Calculated properties

HSE06+D3(BJ)-ATM run on indium(II) sulfide, free-standing 2D crystal, +0.8% in-plane uniaxial strain perpendicular to the shortest lattice vector finished: electron affinity χ = 4.18 eV
RPBE run on chromic chloride, free-standing 2D crystal, same cell size and shape as CrBr₃ finished: electron affinity χ = 5.53 eV
HSE06 run on VReS₄, free-standing 2D crystal, uniaxial strain εxx = +1.5%, x ∥ shortest lattice vector finished: electron affinity χ = 4.52 eV
PBE run on MoSe2, sheet finished: electron affinity χ = 3.89 eV
HSE03 run on molybdenum(VI) sulfide, free-standing 2D crystal finished: electron affinity χ = 5.25 eV
r2SCAN run on SnPt2S2Te3Se, sheet, -2.4% uniaxial strain along a shortest lattice vector (remark: doubtful) finished: electron affinity χ = 4.22 eV
PBEsol run on chromic bromide, free-standing 2D crystal finished: electron affinity χ = 4.61 eV
LDA run on GST-124, free-standing 2D crystal (remark: doubtful) finished: electron affinity χ = 4.36 eV
PBE+D3(BJ) run on BiSbSeTe₂, free-standing 2D crystal finished: electron affinity χ = 4.34 eV
optB86b-vdW run on WMoS2Se2, sheet, +2.25% biaxial strain in its plane finished: electron affinity χ = 4.45 eV
PBE0@PBE run on GeP, sheet finished: electron affinity χ = 3.24 eV
PBE0@PBE run on ordered Sn₀.₅Ge₀.₅Se, free-standing 2D crystal finished: electron affinity χ = 3.50 eV
PW91 run on CaHgCl₄, free-standing 2D crystal finished: electron affinity χ = 5.22 eV
PBE0@PBE run on bismuth(III) oxyiodide, free-standing 2D crystal, uniaxial strain εxx = +3%, x ∥ shortest lattice vector finished: electron affinity χ = 4.18 eV
LDA run on gallium monoselenide, free-standing 2D crystal, strained +1% along both in-plane axes finished: electron affinity χ = 4.07 eV
LDA run on ScTeCl, sheet, +3.6% uniaxial strain in its plane, at right angles to a shortest lattice vector, other dimensions held finished: electron affinity χ = 5.07 eV
PBEsol run on ordered ZrS₁.₅Se₀.₅, free-standing 2D crystal finished: electron affinity χ = 5.35 eV
HSE06@PBE run on Bi2Te3, sheet finished: electron affinity χ = 4.31 eV
revPBE run on W₃Se₅S, free-standing 2D crystal, strained +2% along both in-plane axes (remark: doubtful) finished: electron affinity χ = 3.77 eV
PBE+D3 run on ordered Mg₀.₅Zn₀.₅Cl₂, free-standing 2D crystal finished: electron affinity χ = 3.05 eV
LDA run on Bi₃SbSe₆, free-standing 2D crystal finished: electron affinity χ = 5.27 eV
HSE06+D3(BJ) run on ScBiSe2Te, sheet (remark: doubtful) finished: electron affinity χ = 3.90 eV
PBEsol run on Bi₂SeTe₂, free-standing 2D crystal (remark: doubtful) finished: electron affinity χ = 4.84 eV
PBEsol run on ZrSSe, sheet (remark: doubtful) finished: electron affinity χ = 5.81 eV